DFT results

Within HISS, tetragonal RbNa₂SbO₄ in I4̄2m is found to have a calculated bandgap of 5.39 eV. trigonal SnTe₂ in P3̄m1 was studied in HSE12, where its calculated bandgap equals 0.00 eV.